Calculated properties

Crystal; Symmetry; Method; Remark; Result
C12H36Br2P4Tc; I-42m; r2SCAN+rVV10; has imaginary modes; maximum phonon frequency 3163 1/cm
Sr3Ce2PaN6; C2/m; r²SCAN; -; "maximum phonon frequency 554 1/cm; first moment of the normalized phonon density of states 226 1/cm; Debye temperature from the mean phonon frequency 433 K; largest frequency gap in the phonon band structure 48 1/cm; energy of zero-point lattice vibrations 42.0 meV per atom; cV(298 K) 0.311 kJ/(kg K)"
ordered Hg0.8Zn0.2Te; R3m; r2SCAN+rVV10; may be too low, without LO-TO splitting; maximum phonon frequency 183 1/cm
Sm3AgSiS7; P63; r²SCAN; -; "maximum phonon frequency 569 1/cm; maximum ωLO(Γ) 569 1/cm; first moment of the normalized phonon density of states 211 1/cm; Debye temperature from the mean phonon frequency 406 K; largest frequency gap in the phonon band structure 94 1/cm; energy of zero-point lattice vibrations 39.3 meV per atom"
NaCaMn2(HPO4)2(PO4); C2/c; r2SCAN+U; -; "maximum phonon frequency 2730 1/cm; maximum ωLO(Γ) 2730 1/cm; first moment of the normalized phonon density of states 559 1/cm; Debye temperature from the mean phonon frequency 1073 K; largest frequency gap in the phonon band structure 1125 1/cm; energy of zero-point lattice vibrations 104.0 meV per atom"
YCrTeO6; P-31c; r2SCAN+U; -; "maximum phonon frequency 744 1/cm; first moment of the normalized phonon density of states 399 1/cm; Debye temperature from the mean phonon frequency 765 K; largest frequency gap in the phonon band structure 64 1/cm; energy of zero-point lattice vibrations 74.2 meV per atom; cV(298 K) 0.446 kJ/(kg K)"
Eu5Ru2O12; C2/m; r²SCAN; may be too low, without LO-TO splitting; maximum phonon frequency 668 1/cm
LiDyS2; R-3m; r²SCAN; -; "maximum phonon frequency 360 1/cm; maximum ωLO(Γ) 360 1/cm; first moment of the normalized phonon density of states 189 1/cm; Debye temperature from the mean phonon frequency 363 K; largest frequency gap in the phonon band structure 0 1/cm; energy of zero-point lattice vibrations 35.2 meV per atom"
C8H10MnN12; P-1; r2SCAN+rVV10; -; "maximum phonon frequency 3546 1/cm; maximum ωLO(Γ) 3546 1/cm; first moment of the normalized phonon density of states 1030 1/cm; Debye temperature from the mean phonon frequency 1976 K; largest frequency gap in the phonon band structure 919 1/cm; energy of zero-point lattice vibrations 191.5 meV per atom"
BaAl2Se4; Cccm; r2SCAN+rVV10; -; "maximum phonon frequency 443 1/cm; first moment of the normalized phonon density of states 182 1/cm; Debye temperature from the mean phonon frequency 349 K; largest frequency gap in the phonon band structure 82 1/cm; energy of zero-point lattice vibrations 33.8 meV per atom; cV(298 K) 0.316 kJ/(kg K)"
caesium tetrachloroaurate; C2/c; r2SCAN+rVV10; -; "maximum phonon frequency 372 1/cm; maximum ωLO(Γ) 362 1/cm; first moment of the normalized phonon density of states 146 1/cm; Debye temperature from the mean phonon frequency 280 K; largest frequency gap in the phonon band structure 123 1/cm; energy of zero-point lattice vibrations 27.1 meV per atom"
BaZnSn; P63/mmc; r²SCAN; -; "maximum phonon frequency 175 1/cm; first moment of the normalized phonon density of states 99 1/cm; Debye temperature from the mean phonon frequency 189 K; largest frequency gap in the phonon band structure 16 1/cm; energy of zero-point lattice vibrations 18.3 meV per atom; cV(298 K) 0.228 kJ/(kg K)"
příbramite (CuSbSe2); Pnma; r2SCAN+rVV10; -; "maximum phonon frequency 225 1/cm; first moment of the normalized phonon density of states 128 1/cm; Debye temperature from the mean phonon frequency 246 K; largest frequency gap in the phonon band structure 0 1/cm; energy of zero-point lattice vibrations 23.8 meV per atom; cV(298 K) 0.280 kJ/(kg K)"
Ba5Zn2(BO3)4F2; C2/c; r²SCAN; -; "maximum phonon frequency 1373 1/cm; maximum ωLO(Γ) 1373 1/cm; first moment of the normalized phonon density of states 413 1/cm; Debye temperature from the mean phonon frequency 793 K; largest frequency gap in the phonon band structure 258 1/cm; energy of zero-point lattice vibrations 76.9 meV per atom"
BiZn2O2(PO4); Pnma; r²SCAN; -; "maximum phonon frequency 1128 1/cm; first moment of the normalized phonon density of states 390 1/cm; Debye temperature from the mean phonon frequency 749 K; largest frequency gap in the phonon band structure 289 1/cm; energy of zero-point lattice vibrations 72.6 meV per atom; cV(298 K) 0.394 kJ/(kg K)"
ZnIn2Se2S2; P1; r2SCAN+rVV10; -; "maximum phonon frequency 339 1/cm; maximum ωLO(Γ) 339 1/cm; first moment of the normalized phonon density of states 171 1/cm; Debye temperature from the mean phonon frequency 328 K; largest frequency gap in the phonon band structure 34 1/cm; energy of zero-point lattice vibrations 31.8 meV per atom"
ordered Sn0.125Ge0.875Te; R3m; r2SCAN+rVV10; -; "maximum phonon frequency 181 1/cm; first moment of the normalized phonon density of states 102 1/cm; Debye temperature from the mean phonon frequency 196 K; largest frequency gap in the phonon band structure 0 1/cm; energy of zero-point lattice vibrations 19.0 meV per atom; cV(298 K) 0.237 kJ/(kg K)"
AuAsTeO6; P-31c; r²SCAN; "has imaginary modes; may be too low, without LO-TO splitting"; maximum phonon frequency 694 1/cm
Zr5Sn3; P63/mcm; r²SCAN; -; "maximum phonon frequency 272 1/cm; first moment of the normalized phonon density of states 149 1/cm; Debye temperature from the mean phonon frequency 287 K; largest frequency gap in the phonon band structure 0 1/cm; energy of zero-point lattice vibrations 27.8 meV per atom; cV(298 K) 0.234 kJ/(kg K)"
CsBiO2; C2/c; r²SCAN; -; "maximum phonon frequency 596 1/cm; maximum ωLO(Γ) 595 1/cm; first moment of the normalized phonon density of states 213 1/cm; Debye temperature from the mean phonon frequency 409 K; largest frequency gap in the phonon band structure 33 1/cm; energy of zero-point lattice vibrations 39.6 meV per atom"
pyrite-type platinic oxide; -; r²SCAN; "has imaginary modes; may be too low, without LO-TO splitting"; maximum phonon frequency 718 1/cm
hexagonal trilithium phosphide; -; r²SCAN; -; "maximum phonon frequency 527 1/cm; maximum ωLO(Γ) 500 1/cm; first moment of the normalized phonon density of states 305 1/cm; Debye temperature from the mean phonon frequency 584 K; largest frequency gap in the phonon band structure 0 1/cm; energy of zero-point lattice vibrations 56.6 meV per atom"
NiRuSe4; P21/c; r²SCAN; may be too low, without LO-TO splitting; maximum phonon frequency 269 1/cm
Cs3Ba2USe6; C2/m; r2SCAN+rVV10; -; "maximum phonon frequency 192 1/cm; maximum ωLO(Γ) 190 1/cm; first moment of the normalized phonon density of states 96 1/cm; Debye temperature from the mean phonon frequency 185 K; largest frequency gap in the phonon band structure 12 1/cm; energy of zero-point lattice vibrations 17.9 meV per atom"
NiGa2TeO6; C2/c; r2SCAN+U; -; "maximum phonon frequency 782 1/cm; first moment of the normalized phonon density of states 360 1/cm; Debye temperature from the mean phonon frequency 690 K; largest frequency gap in the phonon band structure 30 1/cm; energy of zero-point lattice vibrations 66.9 meV per atom; cV(298 K) 0.451 kJ/(kg K)"
Rb3AlO3; C2/m; r²SCAN; -; "maximum phonon frequency 784 1/cm; maximum ωLO(Γ) 784 1/cm"
NiP2O7; P21; r2SCAN+U; -; "maximum phonon frequency 1192 1/cm; maximum ωLO(Γ) 1192 1/cm; first moment of the normalized phonon density of states 530 1/cm; Debye temperature from the mean phonon frequency 1017 K; largest frequency gap in the phonon band structure 143 1/cm; energy of zero-point lattice vibrations 98.6 meV per atom"
BaCr(BO3)2; P-1; r2SCAN+U; "has imaginary modes; may be too low, without LO-TO splitting"; maximum phonon frequency 1333 1/cm
DyCoIn5; P4/mmm; r²SCAN; -; "maximum phonon frequency 205 1/cm; first moment of the normalized phonon density of states 117 1/cm; Debye temperature from the mean phonon frequency 225 K; largest frequency gap in the phonon band structure 0 1/cm; energy of zero-point lattice vibrations 21.8 meV per atom; cV(298 K) 0.213 kJ/(kg K)"
BaSn2S3; P21/m; r2SCAN+rVV10; -; "maximum phonon frequency 336 1/cm; maximum ωLO(Γ) 333 1/cm; first moment of the normalized phonon density of states 148 1/cm; Debye temperature from the mean phonon frequency 284 K; largest frequency gap in the phonon band structure 21 1/cm; energy of zero-point lattice vibrations 27.6 meV per atom"
aluminum orthoarsenate; Cmmm; r²SCAN; -; "maximum phonon frequency 928 1/cm; maximum ωLO(Γ) 928 1/cm; first moment of the normalized phonon density of states 489 1/cm; Debye temperature from the mean phonon frequency 939 K; largest frequency gap in the phonon band structure 0 1/cm; energy of zero-point lattice vibrations 91.0 meV per atom"
half-Heusler YPdBi; F-43m; r²SCAN; may be too low, without LO-TO splitting; maximum phonon frequency 174 1/cm